* V2HfS4Se2 in P-3m1, on the lattice of HfZr2S4Se2: rVV10 N(E) within ~0.2 eV of EF 0.745 states/eV per atom, spin polarization near EF 83.95 %, largest on-site spin moment 1.349 μB
* HfPb2GeO8 in Cmm2: GGA-PBEsol Voigt–Reuss–Hill shear modulus 76.31 GPa, polycrystalline Young's modulus (Hill) 200.2 GPa, Poisson's ratio (Hill) 0.312, longitudinal sound velocity vl (polycrystalline) 5.616 km/s, polycrystalline transverse sound velocity 2.937 km/s
* GaTiSi in Cmcm: GGA-PBEsol incompressibility 129 GPa
* TiZnAg2Te4 in I-4: r²SCAN mean atomic volume 30.8 Å^3/atom
* Zn3Mg2Te5 in I-4m2: GGA-PBEsol calculated band gap Eg 1.48 eV
* Pb5SSe2Te2 in R-3m: GGA-PBEsol incompressibility 51 GPa
* AlGaScN3 in I4mm, +1.5% biaxial strain in the (110) plane: r²SCAN lowest ω_opt(Γ) (< 0 if imaginary) -63.11 cm^-1
* Ir6Hf2C in Fm-3m: MACE-MPA-0 (machine-learned potential) lowest ω_opt(Γ) (< 0 if imaginary) 75.49 cm^-1